First-principles data

GaVS2 [P-6m2]
functional: r²SCAN
band centre from the Fermi level (filled shells, S 3p): -4.09 eV

ZrGeTe [P4/nmm]
functional: r²SCAN
band centre from the Fermi level (filled shells, Te 5s): -11.47 eV
electrons per atom (filled shells, Te 5p): 4.4
band centre from the Fermi level (filled shells, Te 5p): -3.05 eV